Computed values

DFT-HSE06 predicts that TaWMo2C4 (P2/m) has a density of states within about 0.2 eV of the Fermi level of 0.421 states/eV per atom.

WC gives MgNi2Ga (P4/mmm) a density of states within about 0.2 eV of the Fermi level of 0.558 states/eV per atom and a mean Fermi velocity of 4.908 10⁵ m/s.

DFT-PBEsol predicts that cubic InRh2Li (Fm-3m, #225) has a volume of 14.5 Å³/atom.

DFT-PBEsol predicts that rhombohedral Zn2Mg2S3Te (R3m, #160) (biaxial ε_∥ = +0.75%, (0001) plane) (remark: without LO-TO splitting) has a highest zone-center phonon frequency of 387 cm-1.